Crystal; Symmetry; Case; Functional; Remark; Result
Be2Ge3O8; Pmn21; -; r2SCAN; -; "density 5.41 g/cm^3; E_compound − E_competing phases 57 meV atom⁻¹; cohesive energy 5.35 eV atom⁻¹"
RhBO3; Cmcm; -; r2SCAN; -; high-frequency dielectric constant ε_∞ (r2SCAN) 6.49
bismuth arsenide; R3m, #160; -; r²SCAN+rVV10; -; magnetic moment per atom 0.0 μB per atom
La7Te8; Fm-3m, #225; -; anisotropic Eliashberg theory in r²SCAN; -; anisotropic Migdal–Eliashberg critical temperature T_c calculated with r²SCAN 0.0 K
Ti4Si2N7; R-3m, #166; -; r2SCAN; -; atomic volume 10 Å³/atom
Hf2Te3; R3m, #160; (0001) slab; r²SCAN+rVV10; -; surface formation energy 0.2 J/m2
NiIr2Zn; I4/mmm, #139; -; r2SCAN; -; "largest local moment 0.92 Bohr magnetons; μ_0M_s 0.42 T; absolute spin polarisation at the Fermi level 0.00 %; min(E_non-FM) − E_FM 26 meV per magnetic atom"
MgZnBr4; P21/c; -; r2SCAN; -; "rigidity modulus 10 GPa; Young's modulus (Y) 25 GPa"
La3Al4O7; C2/m, #12; -; r2SCAN; -; atomic volume 13 Å³/atom
Sc2ReRu; Fm-3m, #225; -; r2SCAN; -; atomic volume 17 Å³/atom
Na3VOS3; R3m, #160; -; r²SCAN+rVV10; -; formation energy from the elements -1.5 eV atom⁻¹
CdZnSb2; Pca21; -; r2SCAN; -; magnetic moment per atom 0.0 μB per atom
iridium ditelluride; C2/m, #12; -; r²SCAN, for the best-conducting or the mean polarisation; above a zero of ε1 at 0.32 eV that is too damped to count; lowest plasmon resonance energy (max-conductivity or avg. polarization) 20.07 eV
hexagonal barium zirconium selenide; P63/mmc, #194; (21-30) slab; r²SCAN+rVV10; perhaps lowered by a distortion; surface formation energy 0.4 J/m2
Li2CdAl; F-43m, #216; -; r²SCAN, for the best-conducting or the mean polarisation; -; lowest plasmon resonance energy (max-conductivity or avg. polarization) 1.97 eV
GdNi14O16; P4/mmm; -; r²SCAN+U; -; atomic volume 10 Å³/atom
gallium subsulfide; P63/mmc, #194; (10-12) slab; r²SCAN+rVV10; -; work function Φ 4.4 eV
Ti2Be2C3; P-3m1, #164; -; r2SCAN; -; atomic volume 9 Å³/atom
Al3BS6; Pc, #7; -; time-dependent r²SCAN; -; position of the main maximum of −Im(1/ε) in TD-DFT 19.5 eV
WMoTe2S2; Pmn21, #31; -; HSE06; -; calculated bandgap 0.1 eV
SrGa2Al3TaO11; P63mc, #186; -; r2SCAN; -; "rigidity modulus 73.8 GPa; Young's modulus (Y) 193 GPa"
Mn7RuO16; Cmmm; -; r²SCAN+U; the magnetic order is undecided; "largest local moment 2.57 Bohr magnetons; μ_0M_s 0.05 T; absolute spin polarisation at the Fermi level 92 %"
fluorite-type strontium bromide; -; -; r²SCAN, averaged at 300 K, over all directions; -; average hole effective mass 0.90 m0
Ba2MgBi2F2; P4/nmm, #129; -; r²SCAN+rVV10, for the best-conducting or the mean polarisation; -; lowest plasmon resonance energy (max-conductivity or avg. polarization) 1.72 eV